MgZnO2 in #166, Al substitutional on Mg
functional: DD-RSH-CAM
(+1/0) thermodynamic transition level above the valence band edge: 6.03 eV
(+1/0) thermodynamic transition level below the conduction band edge: 0.02 eV

Si-I, Pt on a lattice site neighboring As on a lattice site
functional: r²SCAN
(+1/0) thermodynamic transition level above the valence band edge: 0.39 eV
(0/-1) thermodynamic transition level above the valence band edge: 0.81 eV